Calculated properties

Calculations on hexagonal ScHAt₂ (P6₃/mmc) (lattice parameters set to YHAt₂ values) with r²SCAN+D3(BJ) yield a calculated smallest direct gap of 2.046 eV.
With LDA, we obtain for trigonal AlSbSiSe (P3m1) a calculated smallest direct gap of 0.879 eV.
Calculations on NaInSnF6 (P312) (+1% biaxial strain in the (0001) plane) with HSE06 yield a calculated smallest direct gap of 4.646 eV, a strain-induced change in total energy of 0.512 meV/atom and a ⟨σ∥⟩ (tension positive) of 0.432 GPa.
Calculations on trigonal LiGeP (P3m1) with GW (G₀W₀@HSE06) yield a calculated smallest direct gap of 2.573 eV.
With ωB97X, we obtain for trigonal GaSrPO (P3m1) a calculated smallest direct gap of 7.465 eV.
Calculations on tetragonal GaMg₂AgO₄ (I-42m) with HSE06 yield a calculated smallest direct gap of 2.935 eV.
With HSE06, we obtain for rhombohedral Zr₃Si₄C₇ (R3m) a calculated smallest direct gap of 1.529 eV and a hole eff. mass (directional harmonic avg.) of 1.657 m_0.
Calculations on In5P4Sb (I-4m2) (-3% biaxial strain in the (001) plane) with SCAN yield a calculated smallest direct gap of 0.215 eV.
Calculations on monoclinic Hg₄Be₂TeSe₅ (Cm) ((001) biaxial strain, ε = -1.5%) with HSE06 yield a calculated smallest direct gap of 1.024 eV, a strain-induced change in total energy of 4.118 meV/atom and a ⟨σ∥⟩ (tension positive) of -1.753 GPa.
With HSE06, we obtain for rhombohedral CdMgO₂ (R3m) ((0001) biaxial strain, ε = +3.6%) a calculated smallest direct gap of 2.175 eV.
With r²SCANh, we obtain for rhombohedral AgGeP (R3m) a calculated smallest direct gap of 1.967 eV.
With HSE06, we obtain for monoclinic Pb₂Tl₂S₃ (C2/m) ((001) biaxial strain, ε = -1%) a calculated smallest direct gap of 1.352 eV.
Calculations on monoclinic Zn₃LiRbO₄ (Cm) with HSE06 yield a calculated smallest direct gap of 3.393 eV.
Calculations on orthorhombic SiGe (Imm2) with HSE06 yield a calculated smallest direct gap of 0.912 eV.
Calculations on CdHgZn5O7 (R3m) with CAM-B3LYP yield a calculated smallest direct gap of 3.863 eV.
With mBJ, we obtain for MgZn2S3 (I-4m2) a calculated smallest direct gap of 4.049 eV.